DFT results

initially bare NiAl(110), after adsorbing 4.3 S per nm², 0.92 nm² cell / r2SCAN+rVV10 (remark: this method missed its lab check on level shifts) / electronic work function: 5.12 eV / shift in work function (ΔΦ) caused by the surface modification: 0.25 eV
CuAl2 (space group #140), isolated 1.87 nm thick (101) slab, 30 atomic layers, Al termination top and bottom, bulk-truncated d_12(Al–Cu) = 0.34 Å / PBEsol on rescaled r2SCAN geometries (remark: this method missed its lab check on elements' work functions) / workfunction ϕ: 4.56 eV
adsorbate layer of NO on Mo5Si3(110) with Si termination, 1.01 nm² surface supercell / rev-vdW-DF2 / φ (coverage 1.0 nm⁻²): 5.10 eV / Δq_Bader per adsorbate (mean, negative for electron gain) at 1.0 nm⁻²: -1.54 e / φ (coverage 4.0 nm⁻²): 5.68 eV / Δq_Bader per adsorbate (mean, negative for electron gain) at 4.0 nm⁻²: -1.13 e / φ (coverage 5.0 nm⁻²): 6.05 eV / Δq_Bader per adsorbate (mean, negative for electron gain) at 5.0 nm⁻²: -1.27 e
(110) facet of CoAl, Al/Co-terminated, with adsorbed NO, 0.91 nm² surface supercell / rev-vdW-DF2 / φ (coverage 15.4 nm⁻²): 6.31 eV / Δq_Bader per adsorbate (mean, negative for electron gain) at 15.4 nm⁻²: -0.61 e / φ (coverage 17.6 nm⁻²): 6.41 eV / Δq_Bader per adsorbate (mean, negative for electron gain) at 17.6 nm⁻²: -0.62 e
PtAl (space group P213), free-standing 2.93 nm thick (100) film, 24 atomic layers, both faces Al/Pt-terminated and cut 0.92 Å above the next Al/Pt layer / RPBE on rescaled r2SCAN geometries (remark: this method missed its lab check on elements' work functions) / workfunction ϕ: 4.39 eV
an adlayer of CH2CHCH2 on Si-terminated NiSi2(111), 1.15 nm² cell / rev-vdW-DF2 / φ (coverage 0.9 nm⁻²): 4.25 eV / Δq_Bader per adsorbate (mean, negative for electron gain) at 0.9 nm⁻²: -0.66 e / φ (coverage 1.7 nm⁻²): 4.11 eV / Δq_Bader per adsorbate (mean, negative for electron gain) at 1.7 nm⁻²: -1.67 e / φ (coverage 7.8 nm⁻²): 4.03 eV / Δq_Bader per adsorbate (mean, negative for electron gain) at 7.8 nm⁻²: -0.59 e
Ru (space group #194), freestanding [10-10]-oriented nanowire, 0.61 nm in diameter,, 10 atoms in one repeat length / PBEsol on rescaled r2SCAN geometries (remark: this method missed its lab check on elements' work functions) / workfunction ϕ: 4.33 eV
(0001) facet of Ti5Si3, Si/Ti-terminated, with adsorbed CH3, 1.44 nm² surface supercell / rev-vdW-DF2 / φ (coverage 2.8 nm⁻²): 4.04 eV / φ (coverage 4.2 nm⁻²): 4.00 eV / Δq_Bader per adsorbate (mean, negative for electron gain) at 4.2 nm⁻²: -0.66 e / φ (coverage 9.7 nm⁻²): 3.93 eV / Δq_Bader per adsorbate (mean, negative for electron gain) at 9.7 nm⁻²: -0.62 e
TiAl (space group #123), isolated 0.92 nm thick (111) slab, orientation relative to the four-atom cell axes, thickness of 4 atomic planes / PBEsol on rescaled r2SCAN geometries (remark: this method missed its lab check on elements' work functions) / workfunction ϕ: 4.37 eV
pseudomorphic Cu film on TiN(111), with the next N layer fully replaced by O, 3 atomic layers thick / r2SCAN+rVV10 (remark: an idealized termination) / electronic work function (EWF): 4.35 eV / shortest adlayer–O(substrate) interatomic distance, first adlayer: 1.95 Å / Bader partial charge per atom in the first layer: 0.23 e / top-layer spin magnetic moment per atom (Hirshfeld, absolute value): 0.00 μ_B / d-band center of the topmost atomic layer (E_F = 0): -2.12 eV
pseudomorphic Fe on Au(111), 1 monolayer / r2SCAN+rVV10 / electronic work function (EWF): 4.52 eV / shortest adlayer–Au(substrate) interatomic distance, first adlayer: 2.67 Å / Bader partial charge per atom in the first layer: 0.32 e / top-layer spin magnetic moment per atom (Hirshfeld, absolute value): 3.17 μ_B / d-band center of the topmost atomic layer (E_F = 0): -1.51 eV
CN* adlayer on TiSi(210) (Si termination, b < c < a), 0.97 nm² surface supercell / rev-vdW-DF2 (remark: the surface itself rearranges; at best metastable in rev-vdW-DF2) / φ (coverage 11.3 nm⁻²): 7.63 eV / Δq_Bader per adsorbate (mean, negative for electron gain) at 11.3 nm⁻²: -1.08 e
TiSi2 (space group #63), freestanding [100]-oriented nanowire, 0.55 nm in diameter,, wire stoichiometry Ti2Si4, 6 atoms in the 1D unit cell / PBEsol on rescaled r2SCAN geometries (remark: this method missed its lab check on elements' work functions) / workfunction ϕ: 3.82 eV
Si-terminated Mo3Si(110) with an adlayer of H atoms, 1.35 nm² surface supercell / rev-vdW-DF2 (remark: at best metastable in rev-vdW-DF2) / φ (coverage 20.7 nm⁻²): 4.75 eV / Δq_Bader per adsorbate (mean, negative for electron gain) at 20.7 nm⁻²: -0.42 e
homoatomic Co adatoms on the cobalt (0001) surface, 0.85 nm² surface supercell / rev-vdW-DF2 (remark: lies above a mixture of thinner and denser layers in rev-vdW-DF2) / φ (coverage 11.8 nm⁻²): 4.65 eV / Δq_Bader per adsorbate (mean, negative for electron gain) at 11.8 nm⁻²: 0.00 e / φ (coverage 14.1 nm⁻²): 4.87 eV / Δq_Bader per adsorbate (mean, negative for electron gain) at 14.1 nm⁻²: -0.01 e / φ (coverage 16.5 nm⁻²): 5.00 eV / Δq_Bader per adsorbate (mean, negative for electron gain) at 16.5 nm⁻²: -0.02 e
pseudomorphic V overlayer on Rh(111), 2 atomic layers thick / r2SCAN+rVV10 (remark: the slab's magnetism may be an artefact) / electronic work function (EWF): 4.56 eV / shortest adlayer–Rh(substrate) interatomic distance, first adlayer: 2.56 Å / Bader partial charge per atom in the first layer: 0.52 e / top-layer spin magnetic moment per atom (Hirshfeld, absolute value): 1.07 μ_B / d-band center of the topmost atomic layer (E_F = 0): 0.64 eV
N(CH3)2 overlayer on tetragonal MoSi2(110) (mixed Mo/Si termination), 1.25 nm² surface supercell / rev-vdW-DF2 / φ (coverage 5.6 nm⁻²): 3.38 eV / Δq_Bader per adsorbate (mean, negative for electron gain) at 5.6 nm⁻²: -0.44 e
HfN(100) (Hf/N termination) with a cyclopentadienyl adlayer, 1.54 nm² surface supercell / rev-vdW-DF2 / φ (coverage 2.6 nm⁻²): 3.45 eV / Δq_Bader per adsorbate (mean, negative for electron gain) at 2.6 nm⁻²: -0.65 e
TiN (100) surface, bare before adsorption, with 1.4 × 10¹⁴ H atoms/cm² adsorbed, surface unit cell of 0.71 nm² / r2SCAN+rVV10 / electronic work function: 3.64 eV / shift in work function (ΔΦ) caused by the surface modification: 0.84 eV
Os (space group #194), freestanding [10-10]-oriented nanowire, 0.95 nm in diameter,, 24 atoms in one repeat length / r2SCAN meta-GGA (remark: this method missed its lab check on elements' work functions; magnetic here, unlike the bulk, perhaps spuriously) / workfunction ϕ: 4.69 eV
RhSi (space group #62), isolated 0.31 nm thick (010) slab, 2 ML thick / RPBE on rescaled r2SCAN geometries (remark: this method missed its lab check on elements' work functions) / workfunction ϕ: 4.74 eV
lone Al atom on a substrate-free pristine 1H-NbS2 single layer, as adsorbed, periodic sheet model with 48 atoms / rev-vdW-DF2 / Φ (atom side): 5.73 eV
pseudomorphic Zr on monolayer WS2, 3 monolayers / r2SCAN+rVV10 / electronic work function (EWF): 4.16 eV / shortest adlayer–S(substrate) interatomic distance, first adlayer: 2.60 Å / top-layer spin magnetic moment per atom (Hirshfeld, absolute value): 0.83 μ_B / d-band center of the topmost atomic layer (E_F = 0): 1.47 eV
IrAl (space group #221), isolated 1.05 nm thick (100) slab, 7-layer slab, Al-terminated on both sides / r2SCAN meta-GGA (remark: this method missed its lab check on elements' work functions; magnetic here, unlike the bulk, perhaps spuriously) / workfunction ϕ: 4.21 eV